| formula | space group | case | functional | result |
|---|---|---|---|---|
| IrPtGe4 | - | slab cut parallel to the (110) plane, ~8 Å thick, outermost Ir replaced by Ru | r2SCAN | work function φ 4.72 eV |
| Ti6CN3 | P21/m | (001) surface, film 8.3 angstroms in thickness | HSE06 | density of states N(E) averaged over approximately E_F ± 0.2 eV 0.444 states/eV per atom |
| MgTiZn2 | Fm-3m | - | r²SCAN+D3(BJ) | V/N 15.5 Å³/atom |
| ZnVO3 | Cmcm | - | DD-PBE0 | max. atomic spin moment m_s 1.023 μB |